Computed values

* P segregated at the Σ9 (221)[1-10] symmetric tilt grain boundary in fcc Cu, 1 solute atom per 0.77 nm²: r2SCAN (remark: this method missed its lab check) solute binding energy at the most stable site relative to a substitutional site in bulk Cu, negative if bound -0.61 eV
* Cr at the coincidence interface of Cu(111) with O-terminated α-Al2O3(0001), one solute atom per 0.72 nm², matched at 13:4 surface cells, rotated by 13.9°, Al2O3 strained by -4.2% and -4.2%: RPBE (remark: not checked against measurements; an idealized interface, with no sites tried inside the Al2O3; a lower, rearranged form isn't counted; the host has moments that may be an artifact) solute binding energy at the most stable site relative to a substitutional site in bulk Cu, negative if bound -3.31 eV